Computed values

Q: What does HSE06 give for a neutral vacancy on the Cu sublattice (next to 12 Cu) in AgCu3 (#123) (periodic cell with 32 atoms)?
A: The density of states within about 0.4 eV of the Fermi level is 0.234 states/eV per atom.

Task: estimate the v2-sregTM result for Au substituting for Al in Pd2Al (Pnma) (1 in 8).
Answer: density of states within about 0.4 eV of the Fermi level 0.369 states/eV per atom

Q: What does HSEsol give for a Ni dopant on a Cu site in AlCuGa2Sr (#119) (1/5 substitution)?
A: The density of states within about 0.4 eV of the Fermi level is 0.339 states/eV per atom.

Q: What does GGA-PBEsol give for P substituting for Bi in Zr6Bi2As (P31m) (1 in 6)?
A: The density of states within about 0.4 eV of the Fermi level is 0.780 states/eV per atom.

Task: estimate the BEEF-vdW result for a Ge dopant on an Al site in AlPtRh2 (#119) (1/8 substitution).
Answer: density of states within about 0.4 eV of the Fermi level 1.020 states/eV per atom

Task: estimate the GGA-PBEsol result for a Cu dopant on a Pd site (site 3 of 3) in ordered SrPd2Ge1.5Si0.5 (#115) (1/16 substitution).
Answer: density of states within about 0.4 eV of the Fermi level 0.493 states/eV per atom

Q: What does GGA-PBEsol give for a neutral Ga vacancy (next to 4 Ga, 2 Hf and 6 Ti) in HfTi5Ga6 (Immm) (36-atom cell)?
A: The density of states within about 0.4 eV of the Fermi level is 0.757 states/eV per atom.

Q: What does r²SCAN give for Ge4LaRh6 (#187)?
A: The density of states within about 0.4 eV of the Fermi level is 0.388 states/eV per atom.